Crystal  Space group  Case  Method  Remark  Result
densified glassy SiO2  -  reaction Si-O + NH3 → Si-NH2 + H-O of one molecule with one Si-O bond, for one representative 1.62 Å Si–O bond, attacked Si coordinated by 4 O, leaving O by 2 Si, Si–O–Si angle 137°  PBE0-D3(BJ) on r2SCAN+rVV10 geometries  barely checked against measurements; the glass is a bond-switching model; probably about 0.2 eV too low, to judge by coupled cluster on molecules; the attacked bond doesn't fully break  E_TS (vs. free gas + empty glass) 2.37 eV
Ga vacancy near the interface of a HfO2 layer on a GaAs(110) substrate  -  3.3 Å into the GaAs from interface 2, the lower (110) face of GaAs against HfO2, at a site bonded to 4 As, Fermi level at the VBM of GaAs, against α-Ga  hybrid DFT (HSE06)  one site in one model; includes a wider rearrangement of the stack; not converged with the cell's size; a hybrid's energy for a metal is a doubtful reference; not checked against measurements  defect formation energy in charge state +2 3.03 eV
thermal atomic layer deposition of ScSi on the Sc/Si-terminated ScSi(010) surface (axes c < a < b) using ScI3, followed by SiHCl3 and then H2  -  doses: 10 Pa for 2 s then 100 Pa for 10 s then 100 Pa for 10 s, with 5 s purges  a mean-field microkinetic model on optB88-vdW//rev-vdW-DF2 (worse than guessing on published processes)  this model missed its lab check; the model has no silicide that is richer in Si; some by-products' volatility is assumed; self-limited growth  net Sc gain per ALD cycle at a substrate temperature of 400 °C 0.17 atoms/nm²
bare zinc-blende ZnS(110)  -  surface S atom (bonded to 3 Zn, and to Hf of the adsorbate; 0.1 Å below the adsorbate-free surface's top heavy atom; one of 2 alike) beside intact adsorbed HfCl4, adsorption density 0.82 nm⁻²  PBEsol ΔSCF on r2SCAN+rVV10 geometries  its lab check passed, but had no case like this  E_B(S 2p3/2) (adsorbate-free surface E_vac = 0, calibrated to one experimental line) 167.24 eV; S 2p3/2 core-level shift with respect to the substrate line 0.07 eV
thermal ALD of Ni on Ni(111) from Ni(acac)2, then H2O  -  doses: 10 Pa for 2 s then 100 Pa for 10 s, with 5 s purges, acac: acetylacetonate  a mean-field microkinetic model on rev-vdW-DF2 (worse than guessing on published processes)  this model missed its lab check; may miss an oxide, with no Hubbard U; the model has no sink for the precursor's carbon, so any that stays limits growth; no growth of Ni, with solid C favoured; that may be false, as this functional puts deposition too far uphill  net Ni gain per ALD cycle at a substrate temperature of 100 °C 0.00 atoms/nm²
step in which adsorbed CHC(CF3)O and adsorbed O react to give adsorbed CC(CF3)O and adsorbed OH on Ir(100)  -  -  RPBE//rev-vdW-DF2  not checked against measurements  energy of reaction with all species adsorbed separately 0.09 eV
thermal ALD of CuAl2 on Al/Cu-terminated θ-CuAl2(101) from [CuI]3, then Al(CH3CH(CH2)CH3)3  -  doses: 10 Pa for 2 s then 100 Pa for 10 s, with 5 s purges  a mean-field microkinetic model on optB88-vdW//rev-vdW-DF2 (worse than guessing on published processes)  this model missed its lab check; growth may be false or begin too cold, as the functionals may put it too far downhill; growth from the precursor alone may be false; saturation is unsure, as dense layers rebuild the surface; unlimited, CVD-like growth from an endless supply of gas, with solid CuI favoured; the amount may depend on the film's assumed reach; the co-reactant alone keeps depositing its own metal  net Al gain per ALD cycle at a substrate temperature of 200 °C 1500 atoms/nm²; net Cu gain per ALD cycle at a substrate temperature of 200 °C 510 atoms/nm²
Al3Ir  P63/mmc  freestanding NW (wire axis ∥ [10-10], D = 0.92 nm), 32-atom Al24Ir8 repeat unit  RPBE on rescaled r2SCAN geometries  not checked against measurements; partly reconstructed from the ideal cut  E − E_bulk per atom at 0 K 0.617 eV per atom; excess energy per unit nominal surface area at 0 K 1.45 J/m2